{"formula": "PbBi2S4", "sg": "R-3m", "xc": "rVV10", "elastic tensor component C13 [GPa]": 26.27, "elastic tensor component C33 [GPa]": 48.34, "elastic tensor component C44 [GPa]": 25.14, "ν_VRH": 0.258}
{"formula": "MgZrAuAg", "sg": "F-43m", "xc": "DFT (r2SCAN)", "volume [A^3/atom]": 18.8}
{"formula": "ordered SrZn1.5Cd0.5GeSi", "sg": "C2", "xc": "r2SCAN+SOC", "E_f [eV atom⁻¹]": -0.35}
{"formula": "CdBe2S2Se", "sg": "Imm2", "case": "uniaxially strained by -0.8% along [100]", "xc": "hybrid DFT (HSE06)", "calculated electronic band gap [eV]": 2.55}